Be5Te4S in P21, monoclinic / r²SCAN+rVV10 / incompressibility: 67 GPa
Co3AlO6 in Pc, monoclinic / r2SCAN / incompressibility: 273 GPa
Pd3Se4 in C2/m / LDA / incompressibility: 104 GPa
Si2P2O in P-3m1 / r²SCAN+rVV10 / incompressibility: 44 GPa
MnCoRhGa in F-43m, cubic / r2SCAN / incompressibility: 169 GPa
Ag3Sc7O12 in P-31m, trigonal / r²SCAN+rVV10 / incompressibility: 130 GPa
Ti4NbCN4 in R3m, rhombohedral / PBEsol / incompressibility: 301 GPa
Cs2Al2CH2Te3 in P2/c / r2SCAN / incompressibility: 16 GPa
La3Mg2As2S2 in R-3m, rhombohedral / r²SCAN+rVV10 / incompressibility: 76 GPa
CoO2 in Pnma, orthorhombic / r2SCAN / incompressibility: 157 GPa
MgHfTiZnAl4 in Pmm2, orthorhombic / r2SCAN / incompressibility: 102 GPa
Cs2ReN3 in Cc, monoclinic / r2SCAN / incompressibility: 33 GPa